transition-state theory on optB88-vdW//r2SCAN+rVV10 gives the reaction Mo(C6H6)2 → Mo(C6H6)* + C6H6 on H/Si(100)-(2×1) at one H per dimer atom (1.18 nm² cell, gas at 10 Pa) (remark: r2SCAN+rVV10 missed its lab check on sticking probabilities; a lower path may exist; a structure isn't fully relaxed; other bonds change too; the saddle covers only part of the step) a decadic logarithm of the reaction probability per incident molecule at 250 °C of -11.7.
r2SCAN+rVV10 gives perovskite-structured SmScO3 (stress-free, space group Pnma, pseudocubic axes a ≤ b ≤ c) (remark: this method missed its lab check) a frequency of the soft mode polarized along a of 144 cm^-1, a wavenumber of the soft transverse optical phonon polarised along b of 171 cm^-1, a polar soft-mode frequency ωSM along c of 171 cm^-1, a soft-mode fraction of the ionic dielectric constant along a of 0.56, a relative contribution of the soft mode to the lattice dielectric constant along b of 0.28 and a ratio of the soft-mode dielectric strength to the ionic permittivity along c of 0.28.
PBEsol predicts that interstitial Zr in 4H-SiC (space group P63mc) (in the lowest form on its migration path) (remark: the supercell may bias an open shell's anisotropy; not checked against measurements) has an algebraically smallest eigenvalue of Pij, the elastic dipole tensor, in the 0 charge state (positive if the crystal expands) of 24.5 eV, an intermediate principal elastic dipole component, charge 0 (sign convention: positive = expansive) of 28.1 eV and a maximum eigenvalue of the elastic dipole tensor Pij for q = 0 (positive = expansive) of 38.3 eV.
r2SCAN with HSE06 band edges predicts that the H_i defect in rhombohedral AlLaO3 (remark: a lower state may be missing; a charge may not be stable; a further charge may be stable) has a highest thermodynamically stable charge state of 1 e and a lowest stable net charge of -1 e.
RPBE//rev-vdW-DF2 predicts that the reaction W((CH3)3CN)* → W(CH3C(CH2)(CH3)N)* + H* on W(110) (remark: this method puts whole depositions too far uphill; a bond is so stretched that an adsorbate may be little more than its pieces; a ligand is bound by another atom than usual) has a ΔrE for separately adsorbed species of -0.17 eV.
PBEsol on r2SCAN+rVV10 geometries predicts that a freestanding ZrO2 membrane with (010) faces and 4 cation layers, derived from the polar oIII polymorph (Pca2_1) (polar axis c, with 2 H2O taken up on each face per 27 Å² cell) (remark: not checked against measurements) has an energy of the parent bulk crystal relative to the bulk monoclinic (P21/c) phase of 52.3 meV per cation.
binary-encounter-Bethe (BEB) theory on Hartree-Fock orbitals with an ωB97M-V threshold predicts that gaseous RuMeCl3 (name: trichloro(methyl)ruthenium) (remark: not checked against measurements; Hartree-Fock's electronic state may differ from DFT's; a ground state's spin is unsure) has a σ_ion (total, electron impact, 70 eV) of 16.6 Å², a σ_ion (total, electron impact, 100 eV) of 16.2 Å², a σ_ion (total, electron impact, 200 eV) of 12.9 Å², a σ_ion (total, electron impact, 500 eV) of 7.56 Å² and a σ_ion (total, electron impact, 1000 eV) of 4.58 Å².
RPBE gives an isolated F adatom on Ru(0001) (remark: the same calculation in r2SCAN+rVV10 missed its lab check on barriers) a minimum activation energy for surface diffusion by hopping of 0.070 eV.
r2SCAN + spin-orbit coupling gives Pt2CaGe2 (space group P4/nmm) (r2SCAN structure) a specific Sharvin conductance, (001) plane of 0.152 ×10¹⁵ S/m², a specific Sharvin conductance, (100) plane of 0.625 ×10¹⁵ S/m², a specific Sharvin conductance, (110) plane of 0.637 ×10¹⁵ S/m², a specific Sharvin conductance, (101) plane of 0.581 ×10¹⁵ S/m² and a specific Sharvin conductance, (111) plane of 0.612 ×10¹⁵ S/m².
r2SCAN gives an In atom (bonded to 6 O; 3.83 Å from the defect) at an O vacancy holding two H (charge +2; as one H on metal and a hydroxyl; the missing O was bonded to 2 In, 1 Ga and 1 Zn; nearest metals Zn at 1.9 Å, In at 2.2 Å, Ga at 2.4 Å, In at 2.6 Å and Zn at 3.2 Å) in amorphous multicomponent oxide with In, Ga and Zn cations in a mole ratio of 2:1:2 (remark: not checked against measurements; a learned potential made the glass; without the cell's charged background, about 0.2 eV higher per unit of positive charge; with the core hole its sign may differ) an initial-state In 1s core-level shift (CLS) from the mean In binding energy in the defect-free film of 0.08 eV and an In 1s BE shift (initial state only, same atom, defective minus pristine) of -0.01 eV.
rev-vdW-DF2//r2SCAN+rVV10 gives the reaction Ru(tmm)(CO)3 → Ru(tmm)(CO)2* + CO* (Ru(tmm)(CO)3 = tricarbonyl(trimethylenemethane)ruthenium) at a full inhibitor layer of acetic acid (bound by AcOH → C2H3O2* + H*; 3.2 per nm²), less one molecule per cell, on clean C54-TiSi2(001) (1.57 nm² cell) (remark: not checked against measurements; a spectator ligand has slipped on or left its metal; the slab has a lower form) a reaction energy from the separated reactants to the adsorbed products of -0.22 eV.
PBEsol predicts that the step along [1-10] on the (110) surface of Mo (space group Im-3m) (unreconstructed, one layer high) (remark: the same calculation in r2SCAN+rVV10 missed its lab check) has a step energy ratio β/β_[1-11] (per unit length) of 1.10 and an isolated-step energy per unit length (extrapolated from terrace widths of 4.7 to 14.1 Å) of 187.2 meV/Å.
HSE06 gives an interstitial O2 molecule in amorphous In-Ga-Zn oxide (In:Ga:Zn = 3:1:2) (mean over sites beside voids) (remark: a learned potential made the glass; not checked against measurements, and a related check on crystals missed) an effective correlation energy U_eff of 0.20 eV.
HSE06 ΔSCF on r2SCAN+rVV10 geometries predicts that a Si atom (in Cl5Si2; bonded to 2 Cl and Si, and to 3 O of the surface) of reacted Si2Cl6 (split into Cl5Si2 (on Al and O) and Cl (on Al)) on bare (0001) surface of α-Al2O3 (coverage 0.73 per nm²) (remark: not checked against measurements; other products may be lower) has a Si 2p3/2 core-level shift (CLS) from the line of Si with bonds to 3 Cl and to Si in gas-phase Si2Cl6 of -1.32 eV.
r2SCAN on r2SCAN+rVV10 geometries gives a Si atom (in C4H12NSi; bonded to 2 H and N, and to N of the surface) of the adsorbed product of the step N-H* + SiH2(NHtBu)2 → N-SiH2(NHtBu)* + tBuNH2 on (0001) surface of β-Si3N4 with NH2 and NH coverages of 6.0 and 6.0 nm⁻² (coverage 0.67 per nm²) (remark: the product may have lower forms) an atoms-in-molecules (AIM) charge on Si in the ground state of 2.87 e, a q_Bader(Si) with the core hole (hole charge included) of 2.46 e and a Bader electrons gained by the adsorbate upon core-hole creation (overestimates the charge transfer) of 0.33.
r2SCAN molecular dynamics predicts that one impact of a neutral 35 eV Ar atom on adsorbate-free monoclinic HfO2(-111) (incident along the normal, on a line that passes 0.80 Å from O 1.2 Å below the top and 1.59 Å from Hf 1.2 Å below the top, slab at 0 K) (remark: not checked against measurements; one trajectory, not a mean) has a kinetic energy of the scattered Ar of 2.55 eV, a retained energy fraction of reflected Ar of 7.3 %, an outgoing angle of the reflected argon atom with respect to the surface normal of 13 degrees and a θ_scat of reflected Ar (measured from the incident direction) of 167 degrees.
r2SCAN on r2SCAN+rVV10 geometries gives an N atom (bonded to H and 2 C, and to Cu of the surface) of intact adsorbed HNMe2 on bare Cu(111) (coverage 1.14 per nm²) an atoms-in-molecules (AIM) charge on N in the ground state of -1.16 e, a q_Bader(N) with the core hole (hole charge included) of -1.20 e and a Bader electrons gained by the adsorbate upon core-hole creation (overestimates the charge transfer) of 0.39.
DD-RSH-CAM gives the Pd_Si defect in alpha-quartz SiO2 (remark: less sure for a partly filled d or f shell; the host's gap may be too wide) a (1+/0) donor level above the valence band of 2.57 eV, a (1+/0) donor level below the conduction band of 8.36 eV, a (0/1-) acceptor level above the valence band of 4.12 eV, a (0/1-) acceptor level below the conduction band of 6.81 eV, a (1-/2-) double acceptor level above the valence band of 6.77 eV and a (1-/2-) double acceptor level below the conduction band of 4.16 eV.
transition-state theory on optB88-vdW//r2SCAN+rVV10 (no better than guessing on published processes) predicts that the initial uptake of bis(2,4-dimethylpentadienyl)ruthenium after the inhibitor (dimethylamino)trimethylsilane (100 Pa; a full layer wherever it stays) on clean Ru(0001) vs. SiOCH modelled as methylated a-SiO2 with 2.8 Si-CH3/nm² and 1.4 OH/nm² (precursor at 10 Pa) (remark: r2SCAN+rVV10 missed its lab check on sticking probabilities; first steps on ideal surfaces, not a film's selectivity; one patch of a glass that a learned potential made; the slab may have a lower form; this approach missed its lab check on selectivity; uptake on Ru(0001) may be too high) has a log10 of the Ru(0001)/SiOCH uptake rate ratio at 150 °C of -1.2, a log10 of the Ru(0001)/SiOCH uptake rate ratio at 250 °C of -1.3 and a log10 of the Ru(0001)/SiOCH uptake rate ratio at 350 °C of -1.4.
r2SCAN+rVV10//rev-vdW-DF2 predicts that Ni(CH3C(O)CHC(CH2)O) adsorbed on Ni/Si-terminated NiSi(111) (remark: the same calculation in rev-vdW-DF2 missed its lab check) has a formation energy relative to Ni(s), CH4(g), H2O(g) and H2(g) of 3.96 eV.
r2SCAN predicts that an In atom (with a share of the trapped electrons; neighbours O at 2.06, 2.24 and 2.29 Å; H at 2.13 Å; nearest metal In at 2.75 Å; 1.7 Å from the defect) at an O vacancy holding one H (charge -1; as H on metal; the missing O was bonded to 3 In; nearest metals In at 1.7 Å, In at 2.1 Å, In at 2.3 Å, Ga at 3.0 Å and Zn at 3.1 Å) in amorphous multicomponent oxide with In, Ga and Zn cations in a mole ratio of 4:2:3 (remark: not checked against measurements; a learned potential made the glass; it may ionize in a larger cell; metals trap two of the electrons, and in HSE06 such forms are almost never as stable as charge +1; without the cell's charged background, about 0.2 eV higher per unit of positive charge; with the core hole its sign may differ) has an initial-state In 1s core-level shift (CLS) from the mean In binding energy in the defect-free film of 0.18 eV and an In 1s BE shift (initial state only, same atom, defective minus pristine) of 0.50 eV.
DD-PBE0 + transition-state theory with r2SCAN prefactors predicts that missing oxygen atom in amorphous In-Ga oxide with an In-to-Ga atomic ratio of 1:1 (180-atom sample no. 1) (remark: a learned potential made the glass; not checked against measurements) has an activation energy for defect diffusion (charge +2, 100–400 °C) of 1.53 eV and a log D0 (base 10, D0 in cm²/s) from the Arrhenius relation D = D0 exp(-Ea/kT), q = +2, 100 to 400 °C of -1.5.
r2SCAN predicts that substitutional H on an O site (H_O) in low-density amorphous InGaZnO4 (5.53 g/cm³) (charge 0, with H bonded to Zn at 1.58 Å, Zn at 1.88 Å, and 2.47 Å from the nearest O) (remark: a learned potential made the glass) has a QB(H) of -0.34 e.
LAK on r2SCAN geometries predicts that an O atom (bonded to 2 In and 2 Zn; 3.51 Å from the defect) at an O vacancy (charge +2; the missing O was bonded to 1 In and 3 Zn; nearest metals Zn at 2.4 Å, Zn at 2.4 Å, Zn at 2.4 Å, In at 2.6 Å and Zn at 3.1 Å) in amorphous multicomponent oxide with In, Ga and Zn cations in a mole ratio of 1:1:4 (remark: such values missed their lab check; a learned potential made the glass; includes a lasting rearrangement of the glass) has a ¹⁷O quadrupole coupling C_Q (eQV_zz/h) of 0.86 MHz.